Simulation summary

| Compound | Symmetry | Case | Functional | out-of-plane electron mobility at 300 K under in-plane strain [cm²/Vs] |
|---|---|---|---|---|
| orthorhombic SiGe | Pmma, No. 51 | +3% biaxial strain parallel to (010) | PBEsol on HSE06 bands with spin–orbit coupling | 16160 |